Simulation summary

| compound | symmetry | system | method | lattice parameter a [Å] | c-axis length [Å] | density ρ [g cm⁻³] | average nearest-neighbour interatomic distance [Å] | shortest O–neighbor distance in the first coordination shell [Å] | longest O–neighbour distance in the first coordination sphere [Å] |
|---|---|---|---|---|---|---|---|---|---|
| tungsten tin oxide (WSnO<sub>4</sub>) | P4/mmm | (110)-plane biaxial strain: +1.2% | GGA-PBE | 3.575 | 5.185 | 9.185 | 2.169 | 2.149 | 2.800 |